Calculated properties

[PBEsol+D3(BJ)] trigonal ordered SbGaS₀.₅Se₂.₅ (space group #164), ε_[112̄0] = -0.5%, uniaxial: density of electronic states g(E) within roughly 0.2 eV on either side of the Fermi level = 0.174 states/eV per atom
[DFT-PBEsol] IrGa2O6 (space group Pnnm), +2% uniaxial strain along [100], other dimensions held: density of electronic states g(E) within roughly 0.4 eV on either side of the Fermi level = 0.501 states/eV per atom, strain energy E_s = 1.293 meV/atom, σ (uniaxial, tension positive) = 2.390 GPa
[PET-MAD-S 1.6 (machine-learned potential)] hexagonal Hf₂CSe (space group #194): bulk modulus K = 154 GPa
[PBEsol+DMFT] hexagonal Sc₃CoAl₃Ge₂ (space group #189): calculated bandgap = 0.00 eV
[hybrid DFT (HSE06)] Cu4Hg2SiGeS4Se4 (space group P1), at 8 GPa: calculated min. direct gap = 1.325 eV
[r2SCAN+SOC] tetragonal Ti₂Rh (space group #139): volume per atom = 15.2 Å³ per atom
[DFT-PBEsol] monoclinic ordered Ba₀.₅Ca₀.₅RhO₄ (space group #5): enthalpy of formation = -1.36 eV per atom
[GLLB-SC] monoclinic BePbHgSe₃ (space group #8): calculated bandgap = 2.02 eV
[MS1] monoclinic Rb₂Te₅ (space group #12): enthalpy of formation = -0.62 eV per atom
[hybrid DFT (HSE06)] monoclinic Sr₂Bi₂O₂Se₃ (space group #12): a = 13.60 Å, b-axis length = 4.093 Å, length of lattice vector c = 9.623 Å, theoretical density = 6.413 g cm⁻³, mean nearest-neighbour distance = 2.444 Å, conventional unit-cell parameter β = 123.5 °
[r2SCAN+D3(BJ)] SbSeBr (space group P3m1): absorption edge at α = 10 μm⁻¹ = 2.022 eV, R at 589 nm = 36.42 %, optical constant n at 589 nm = 3.962, k at 589 nm = 0.555, optical constant n at 193 nm = 0.847, k at 193 nm = 1.738
[MACE-MPA-0 (machine-learned potential)] NpCuAsO (space group P4/nmm): volume per atom = 15.8 Å³ per atom
[hybrid DFT (HSE06)] YAu3B2 (space group P6/mmm): enthalpy of formation = 0.19 eV per atom
[DFT (LDA)] Ba2AuO2I (space group R-3m) (remark: without LO-TO splitting): highest optical phonon frequency at Γ = 596 cm-1
[PET-OMat-S (machine-learned potential)] Co2Pd3Mn4 (space group C2/m): volume per atom = 13.7 Å³ per atom
[hybrid DFT (HSE06)] hexagonal NaFeH₃ (space group #194), parallel spins (remark: doubtful: the result may have an error that comes from the set-up or the analysis): maximum site-projected spin moment = 2.061 Bohr magnetons